First-principles data

At the HSE06 level, an N atom (bonded to 2 H at 1.03 to 1.04 Å and 2 Si at 1.82 to 1.83 Å; bonded to the added H; 3.0 Å into the amorphous Si3N4 from the interface) at interstitial H (charge +1; 3.3 Å into the amorphous Si3N4 from the interface) in a stack of Si3N4 on (111)-oriented Si (remark: one small model of the interface) shows a ground-state N partial charge from intrinsic atomic orbitals of -0.84 e.

At the PBEsol level, the band of the antisymmetric B-H stretch of BH2 bonded to two Ge (one mode per cell) at the reacting site after the step B2H6(g) → BH3* + BH3(g) (at the two atoms of one dimer (bare Ge and bare Ge)) on Ge(001)-(2×1):H surface (termination intact outside the sites involved) (2.6 nm² cell) (remark: the product may have lower forms) shows a harmonic vibrational frequency of 2564 cm⁻¹.